- nickel cobalt germanide NiCo2Ge2 (P4/mbm), at 5 GPa: DFT (r2SCAN) calculated bandgap 0.0 eV